Simulation summary

Compound; System; Functional; Remark; Result
polar orthorhombic (Pca21) Hf0.5Zr0.5O2 with Y on 12.5% of the cation sites and compensating vacancies on 3.12% of the O sites; (111) film at +2% biaxial strain, one quasi-random Hf14Zr14Y4O62 cell, single domain, axis 1 the long one and 3 along the polarization as counted from fluorite; DFT (PBEsol); "not checked against measurements; the polar phase is strongly distorted"; d33,eff of a clamped film along the film normal 4.10 pm/V
removal of one chlorine atom from an isolated MoHCl2 molecule to leave MoHCl; -; CCSD(T)//ωB97X-D3(BJ); not checked against measurements; bond dissociation energy at 0 K 3.92 eV
ScI2 adsorbed on the Al/Sc termination of Al3Sc(111); -; optB88-vdW//rev-vdW-DF2; the same calculation in rev-vdW-DF2 missed its lab check; E_form (ref. Sc(s), HI(g), H2(g)) -5.20 eV
non-crystalline In2O3; "O atom (of a hydroxyl; neighbours In at 2.23 Å (which has 6 O), In at 2.28 Å (6 O), In at 2.38 Å (6 O), In at 2.58 Å (6 O); H at 0.970 Å; 0.97 Å from the defect) at interstitial H (charge +1; as a hydroxyl; nearest metals In at 2.5 Å, In at 2.5 Å, In at 2.6 Å, In at 2.7 Å and In at 2.8 Å), spectral broadening 1 eV, measured ZnO peak used as the energy calibration standard"; LAK with a full core hole on r2SCAN geometries; "not checked against measurements; a learned potential made the glass"; "absolute height of the 1st of 2 peaks in the oxygen K-edge absorption spectrum 1.15 Mb; maximum cross-section σ_max of O K-edge absorption peak 2 of 2 1.11 Mb"